With r2SCAN on r2SCAN+rVV10 geometries, we obtain for a vacuum-separated ZrO2 (100) slab containing 6 cation planes and constructed from the non-centrosymmetric orthorhombic structure (space group Pca2_1) (polar c direction, nothing adsorbed, each 51 Å² 1×2 cell with 1 O vacancy and 2 Nd in place of Zr, Nd in the top cation plane) (remark: not checked against measurements; the doped film is only metastable) a Nd doping energy relative to hexagonal Nd2O3 as reactant and monoclinic ZrO2 as product of -0.108 eV per Nd and a ΔE_vac(doped) − ΔE_vac(undoped) with ΔE_vac taken as dopant-side face minus far face of -1.58 eV. With PBEsol on r2SCAN+rVV10 geometries, we obtain for a free-standing (101) film of 6 cation layers cut from anatase (I41/amd) TiO2 (2×1 cell, bare, doped with 2 Nd for Ti and 1 O vacancy per 39 Å² cell, dopants in the middle layers) (remark: not checked against measurements) a solution energy (taking up hexagonal Nd2O3 and giving off rutile TiO2) of 0.735 eV per Nd and a doping-induced change in vacuum-level offset (absolute value) of 0.40 eV.